{"formula": "amorphous Ga-Zn oxide (Ga:Zn = 2:1)", "case": "Ga atom (bonded to 4 O; 3.70 Å from the defect) at an O vacancy holding one H (charge +1; as H on metal; the missing O was bonded to 2 Ga and 2 Zn; nearest metals Ga at 2.2 Å, Zn at 2.4 Å, Ga at 2.4 Å, Zn at 2.6 Å and Ga at 3.5 Å)", "xc": "HSE06 on r2SCAN geometries", "remark": "such values missed their lab check; a learned potential made the glass; the sign means little, as η is near 1", "⁷¹Ga quadrupole coupling C_Q (eQV_zz/h) [MHz]": 14.3}
{"formula": "amorphous In-Ga oxide (In:Ga = 1:5)", "case": "Ga atom (bonded to 4 O; to 5 O without the defect; 2.22 Å from the defect) at an O vacancy (charge +2; the missing O was bonded to 3 Ga; nearest metals Ga at 2.2 Å, Ga at 2.6 Å, Ga at 2.9 Å, Ga at 3.1 Å and Ga at 3.1 Å)", "xc": "r2SCAN", "remark": "such values missed their lab check; a learned potential made the glass", "⁷¹Ga quadrupole coupling C_Q (eQV_zz/h) [MHz]": -15.5, "quadrupolar asymmetry": 0.57}